DFT results

Calculations on the oxidation of the Si-Si bond in the silicon cluster model SiH(SiH3)F-SiH3 by H2O2 in aqueous solution (3 additional explicit water molecules, 1 M etchant, stepwise oxidation) with r2SCAN-D4/SMD//B3LYP-D4 (remark: this method missed its lab check) yield an overall free-energy barrier ΔG‡ (25 °C, largest climb from the reactants or any earlier minimum) of 37.3 kJ/mol and a log10 of the per-bond transition state theory rate in s⁻¹ at 25 °C in 1 M etchant of 6.3.
With RPBE, we obtain for tantalum at the Σ11 [1-10](332) symmetrical tilt grain boundary in body-centered cubic molybdenum (solute concentration per unit boundary area: 1.07 nm⁻²) (remark: the same calculation in r2SCAN missed its lab check) a minimum segregation energy over all sites, relative to the most stable bulk Mo site (negative if bound) of -0.11 eV.
Calculations on Al(acac) adsorbed on Ir(111) (acac: acetylacetonate) with optB88-vdW//rev-vdW-DF2 (remark: the same calculation in rev-vdW-DF2 missed its lab check) yield a formation energy relative to Al(s), CH4(g), H2O(g) and H2(g) of 1.12 eV.
Calculations on the reaction C5H13O2Si* → C3H7* + C2H6O2Si* at a full inhibitor layer of trimethoxy(propyl)silane (bound by Si(nPr)(OMe)3 → SiC5H13O2* + CH2O* + ½ H2; 2.0 per nm²) on pristine W(110) (lateral cell area: 1.48 nm²) with r2SCAN+rVV10 (remark: this method missed its lab check on layers' densities and losses; an unconfirmed saddle) yield an E_a of 1.35 eV.
With r2SCAN+rVV10, we obtain for wurtzite Al0.67Sc0.33N with B on 16.7% of the cation sites ((0001) film at -2% biaxial strain, one quasi-random Al24Sc16B8N48 cell) (remark: not checked against measurements) an ε_⊥^S (static, E ⊥ c) of 11.05 and a static dielectric constant along c at fixed strain of 15.50.
With rev-vdW-DF2, we obtain for SiCl2I* → SiClI* + Cl* on Si-terminated HfSi(210) (b < c < a) (remark: this method missed its lab check) an energy barrier for the surface reaction from the adsorbed initial state of 0.11 eV.
With HSE06 on r2SCAN geometries, we obtain for an O atom (bonded to 1 In and 2 Ga at 1.82 to 2.28 Å) in amorphous In-Ga oxide (In:Ga = 1:2) (defect-free, quenched sample 1) (remark: such values missed their lab check; a learned potential made the glass) a ¹⁷O quadrupolar coupling constant C_Q of 5.42 MHz.
Calculations on the ligand transfer F* + SiCl4 → Cl* + SiFCl3, which hands Cl to a top Si atom (originally bonded to 3 N and 1 F) on β-Si3N4(0001) with 6.0 F and 6.0 NH per nm² (1.50 nm² cell) with r2SCAN+rVV10 yield a difference in zero-point energy between the transition state and the adsorbed state (TS minus adsorbed) of -0.01 eV, a ZPE correction to E_TS (referenced to separated reactants) of 0.00 eV, a ΔZPE_ads (before reaction) of 0.01 eV and a difference in zero-point vibrational energy between the separated products and the separated reactants of 0.00 eV.
Calculations on interstitial Cu at the antiphase boundary on (110) in gallium arsenide (GaAs) (F-43m, no. 216) (after sliding along the fault plane away from the ideal configuration, defect charge +1, its most favorable bulk site taken as zero) with HSE06 on r2SCAN geometries (VASP) (remark: not checked against measurements) yield a site energy at 1.9 Å from the fault center with 3 As and 3 Ga neighbors of -0.045 eV.
Calculations on the gas-phase dissociative ionization e⁻ + PH2(NHMe) → PH2⁺ + NHMe + 2 e⁻ with PBE0-D3(BJ)//ωB97X-D3(BJ) (remark: not checked against measurements) yield a thermodynamic threshold energy at 0 K of 12.93 eV.
Calculations on the reaction Si-H* + MoCl5 → Si-Cl* + MoHCl4 on H-terminated Si(100)-(2×1), one H per surface dimer atom (in-plane cell area 1.18 nm², pressure of the gas 10 Pa) with transition-state theory on HSE06-D3(BJ)//r2SCAN+rVV10 (remark: r2SCAN+rVV10 missed its lab check on sticking probabilities) yield a log10(r_net / s⁻¹) per site at 150 °C, competing reactions neglected of 1.8, a log10(r_net / s⁻¹) per site at 250 °C, competing reactions neglected of 1.4, a log10(r_net / s⁻¹) per site at 350 °C, competing reactions neglected of 1.1 and a log10(r_net / s⁻¹) per site at 450 °C, competing reactions neglected of 0.9.
With PBEsol, we obtain for hafnium cobalt arsenide (HfCoAs) (Pnma, no. 62) (r2SCAN-relaxed structure, b < a < c) (remark: its Fermi surface is small, so slight doping could change this greatly) an areal ballistic conductance for transport normal to the (111) plane of 0.0490 ×10¹⁵ S/m².
Calculations on vapor-phase SiF2(NCO) splitting into neutral SiF2 and NCO fragments with ωB97M-V//ωB97X-D3(BJ) (remark: not checked against measurements) yield a dissociation energy at 0 K of 2.77 eV.
With r2SCAN+rVV10//rev-vdW-DF2, we obtain for HCHO* → CH2* + O* on the Ni/Si-terminated NiSi(010) surface (lattice parameters b < a < c) (remark: the same calculation in rev-vdW-DF2 missed its lab check) an energy barrier for the surface reaction from the adsorbed initial state of 1.46 eV and a transition-state energy referenced to the vapor-phase reactant of -1.31 eV.
With rev-vdW-DF2, we obtain for the reaction Sc(acac)3* + H* → Sc(acac)2* + Hacac* on Al/Sc-terminated Al3Sc(111) (Hacac: acetylacetone (enol), acac: acetylacetonate) (remark: DFT didn't follow the whole path) a Sc–O distance in the transition state, breaking bond of 2.33 Å, a length of the forming O-H bond in the transition state of 1.24 Å, an imaginary frequency of the transition state (magnitude, rigid slab) of 1156 cm⁻¹, a total net Bader charge of the adsorbed species in the TS geometry of -3.15 e and a ZPE correction to the forward barrier of -0.07 eV.
Calculations on Ta(N(CH3)2)* → Ta* + N(CH3)2* on the Al-terminated Al3Ta(110) surface with rev-vdW-DF2 (remark: this method missed its lab check; no saddle was found on the path) yield a barrier along the proposed path, relative to the adsorbed reactant of 0.54 eV.